DFT results

the bond scission of adsorbed CH3CH2CH3 that gives CH3CH2CH2* and H* on ruthenium (10-15) was studied in harmonic transition-state theory on r2SCAN+rVV10//rev-vdW-DF2 (remark: the same calculation in rev-vdW-DF2 missed its lab check on barriers), where its log10 of the rate constant of the forward reaction in s⁻¹ at 200 °C equals 8.5, its log10 of the rate constant of the forward reaction in s⁻¹ at 300 °C equals 9.2, its log10 of the rate constant of the forward reaction in s⁻¹ at 400 °C equals 9.6, its log10 of the backward rate constant in site⁻¹ s⁻¹ at 300 °C and unit coverages equals 4.7 and its log₁₀ of the surface reaction probability per collision from the gas phase at 300 °C equals 0.0.